DFT results

compound, symmetry, system, functional, remark, relative energy vs. FM start [meV per V atom]
SrVF6, R-3m, no spin, DFT (r2SCAN), doubtful: it includes the strain energy of another functional's geometry, 653.4
V2Nb2S5Se3, Pm, no spin, SOGGA11, doubtful: it includes the strain energy of another functional's geometry, 6.39
orthorhombic BaAu2VSe4, "I222, #23", nonmagnetic calculation, DFT (r2SCAN), doubtful: it includes the strain energy of another functional's geometry, 412.4
tetragonal Cs2NaVClF5, "I4mm, #107", nonmagnetic calculation, DFT (r2SCAN), doubtful: it includes the strain energy of another functional's geometry, 1798
trigonal WVSTe3, "P3m1, #156", AFM stacking of FM (0001) layers, DFT (LDA), doubtful: it includes the strain energy of another functional's geometry, 0.24
VPt2S6, R-3, spins alternating (10-10) planes, hybrid DFT (HSE06), doubtful: it includes the strain energy of another functional's geometry, -237.5
trigonal VPt3Se4Te4, "P3m1, #156", AFM stacking of FM (10-10) layers, HSE06+D3(BJ), doubtful: it includes the strain energy of another functional's geometry, 14.77
rhombohedral Zr2VAl3, "R-3m, #166", AFM stacking of FM (10-10) layers, hybrid DFT (HSE06), doubtful: it includes the strain energy of another functional's geometry, -85.21
KV2Br6, P-31m, spins alternating (11-20) planes, SOGGA, doubtful: it includes the strain energy of another functional's geometry, 22.83
rhombohedral ZnV2O4, "R3m, #160", nonmagnetic calculation, MS1, doubtful: it includes the strain energy of another functional's geometry, 325.7
V3Pd7, C2/m, no spin, DFT (LDA), doubtful: it includes the strain energy of another functional's geometry, -85.68
SnVF5, Immm, no spin, GAM, doubtful: it includes the strain energy of another functional's geometry, 1079
trigonal ZrV2Se4Te2, "P3m1, #156", nonmagnetic calculation, r²SCAN+rVV10, doubtful: it includes the strain energy of another functional's geometry, 303.8
tetragonal VNbTaO6, "P4_2nm, #102", nonmagnetic calculation, rSCAN, doubtful: it includes the strain energy of another functional's geometry, 914.8
monoclinic HfZrVTe6, "Cm, #8", AFM stacking of FM (001) layers, r²SCAN+D3(BJ), doubtful, -20.60
monoclinic VSnPtSe6, "Cm, #8", nonmagnetic calculation, r²SCAN+D3(BJ), doubtful: it includes the strain energy of another functional's geometry, 476.3
NbV2S2Se4, P3m1, no spin, DFT (LDA), doubtful: it includes the strain energy of another functional's geometry, -3.02